Calculated properties

When a S–N defect pair (S$_{O}$–N$_{O}$) in wurtzite zinc(II) oxide (charge state -1) is calculated with r2SCAN (remark: such values missed their lab check, which had only other elements), the initial-state Zn 2p core-level shift ΔE$_B$ with respect to the perfect crystal for the atom at 1.2 Å from the defect centre is -0.23 eV, the initial-state E$_B$(defective) − E$_B$(pristine) for Zn 2p, averaged over 2 atoms 2.5 Å from the defect center is -0.61 eV, the initial-state Zn 2p core-level shift ΔE$_B$ with respect to the perfect crystal for the atom at 2.7 Å from the defect centre is 0.12 eV, the initial-state Zn 2p core-level shift ΔE$_B$ with respect to the perfect crystal for the atom at 2.8 Å from the defect centre is 0.10 eV, the initial-state Zn 2p core-level shift ΔE$_B$ with respect to the perfect crystal for the atom at 3.4 Å from the defect centre is -0.65 eV and the zinc 2p initial-state core-level shift (CLS) in binding energy with respect to the pristine crystal, for the one atom with the lower value among 2 inequivalent types 3.6 Å from the center of the defect is -0.40 eV.
We ran rev-vdW-DF2 on NO overlayer on CoSi$_2$(110) with both Co and Si exposed (surface cell area 1.21 nm²) (remark: the surface itself rearranges) and found that its work function at an adsorbate density of 10.7 nm⁻² is 5.92 eV, its mean Bader partial charge summed over each adsorbate, at 10.7 adsorbates per square nanometer is -0.86 e, its work function at an adsorbate density of 11.5 nm⁻² is 5.90 eV and its mean Bader partial charge summed over each adsorbate, at 11.5 adsorbates per square nanometer is -0.85 e.